r²SCAN run on baddeleyite TiO2, (101)-oriented surface finished: surface energy per unit area = 1.11 J/m^2; vs measured: TiO2 (rutile, P42/mnm): mean surface energy = 2.2 J/m² (calorimetry)
r²SCAN run on Nb19Ge5 (niobium germanide) (space group Pmmm), (123)-oriented surface finished: surface energy per unit area = 2.13 J/m^2
r²SCAN run on BeMoO4 (space group P3121), (11-24) surface (remark: perhaps lowered by a distortion) finished: surface energy per unit area = 0.51 J/m^2
r²SCAN run on Ti3Mo4C7 (space group R-3m), (01-12) surface finished: surface energy per unit area = 2.83 J/m^2
r²SCAN+rVV10 run on MgCaNaSbO (space group Pmmm), (101)-oriented surface finished: surface energy per unit area = 0.67 J/m^2
r²SCAN run on Ta2V3Si (tantalum vanadium silicide) (space group P63/mmc), (20-21)-oriented surface finished: surface energy per unit area = 2.75 J/m^2
r²SCAN run on LiBiSe2 (lithium bismuth selenide) (space group Fd-3m), (100)-oriented surface finished: surface energy per unit area = 0.30 J/m^2
r²SCAN run on LiNi2P2 (space group I4/mmm), (101) surface, no spin finished: surface energy per unit area = 0.94 J/m^2
r²SCAN run on MnCuAs (space group Pnma), (111) surface finished: surface energy per unit area = 0.80 J/m^2
r²SCAN run on Zr2N2S (space group P-3m1), (01-11) surface finished: surface energy per unit area = 1.07 J/m^2
r²SCAN+rVV10 run on CsW2NO2F14 (space group P-1), (010)-oriented surface finished: surface energy per unit area = 0.28 J/m^2
r²SCAN run on Mn-Rh-Pd compound Mn3RhPd2 (space group C2/m), (11-2)-oriented surface finished: surface energy per unit area = 1.74 J/m^2
r²SCAN run on Cs-Sn-Bi compound CsSnBi (space group P-4m2), (101)-oriented surface (remark: may be polar) finished: surface energy per unit area = 0.17 J/m^2
r²SCAN run on Fe-Ni-Pt compound Fe2NiPt (space group P4/mmm), (101)-oriented surface finished: surface energy per unit area = 2.32 J/m^2
r²SCAN run on Ag-Zn-In compound Ag2ZnIn7 (space group I4/mmm), (101)-oriented surface (remark: perhaps lowered by a distortion) finished: surface energy per unit area = 0.50 J/m^2
r²SCAN+rVV10 run on YC (yttrium carbide) (space group C2/m), (20-1)-oriented surface finished: surface energy per unit area = 0.87 J/m^2